DFT results

- monoclinic MoTe2(001) on AlGaN2(010) [wurtzite (10-10)]: r²SCAN+rVV10 (remark: this method failed a lab check: work of separation) separation work 0.448 J/m²
- YGe(001) on SrO(100), lattice match 2: r²SCAN+rVV10 (remark: this method failed a lab check: work of separation) separation work 0.815 J/m²
- Ba4Ta2O9(0001) on InSe(0001) [P6_3/mmc]: r²SCAN+rVV10 separation work 0.197 J/m², shortest interatomic distance across the interface 3.37 angstrom, interfacial dipole shift -0.765 eV
- Pa-3 PtP2(100) on Pnnm FeP2(101): r²SCAN+rVV10 separation work 3.45 J/m², shortest interatomic distance across the interface 2.18 angstrom, interfacial dipole shift 0.530 eV
- MgO(100) on CrCl3(0001): r²SCAN+rVV10 separation work 0.316 J/m², shortest interatomic distance across the interface 3.00 angstrom, interfacial dipole shift -0.00357 eV
- Fm-3m Ar(111) on P21 Te2O5(001): r²SCAN+rVV10 separation work 0.139 J/m², shortest interatomic distance across the interface 3.29 angstrom, interfacial dipole shift -0.111 eV
- I4/mmm CaO2(001) on F-43m AgI(100): r²SCAN+rVV10 separation work 0.309 J/m², shortest interatomic distance across the interface 2.85 angstrom, interfacial dipole shift -0.258 eV
- Y4C5(010) on Li2Se(111): r²SCAN+rVV10 (remark: this method failed a lab check: work of separation) separation work 1.27 J/m²
- RuO2(110) on InGaAs2(100) [zincblende (110)]: r²SCAN+rVV10 (remark: this method failed a lab check: work of separation) separation work 1.26 J/m²
- Pnma SrSnO3(010) on F-43m InP(100), fit 2: r²SCAN+rVV10 separation work 1.63 J/m², shortest interatomic distance across the interface 2.13 angstrom, interfacial dipole shift 0.0872 eV
- P63/mmc Ti(0001) on Cmcm BaCu4S3(021): r²SCAN+rVV10 (remark: this method failed a lab check: work of separation) separation work 3.19 J/m²
- t-ZrO2(001) on Te(10-10), lattice match 2: r²SCAN+rVV10 separation work 0.264 J/m², shortest interatomic distance across the interface 2.83 angstrom, interfacial dipole shift 0.146 eV